AlSe (space group C2/m), two-dimensional structure, 4 layers thick / r2SCAN+D3(BJ) (remark: doubtful) / mean spacing of the layers: 5.513 Å